Computed values

Q: What does r2SCAN shifted to the HSE06 gap give for the radium gallium aluminum oxide RaGaAlO4 (No. 150)?
A: The threshold energy for direct absorption of 1 per micrometer is 5.12 eV, the calculated energy difference ΔE (absorption onset minus band gap) is 0.20 eV, the threshold energy for direct absorption of 10 per micrometer is 5.87 eV, the direct absorption coefficient at 589 nm is 0.00 per μm and the limiting efficiency of a 0.5-micrometre-thick solar cell based on the direct absorption spectrum is 0.0 %.

Q: What does r2SCAN+rVV10 shifted to the HSE06 gap give for the iridium bromide IrBr3 (No. 12)?
A: The threshold energy for direct absorption of 1 per micrometer is 2.95 eV, the calculated energy difference ΔE (absorption onset minus band gap) is 0.20 eV, the threshold energy for direct absorption of 10 per micrometer is 3.12 eV, the direct absorption coefficient at 589 nm is 0.00 per μm and the limiting efficiency of a 0.5-micrometre-thick solar cell based on the direct absorption spectrum is 4.9 %.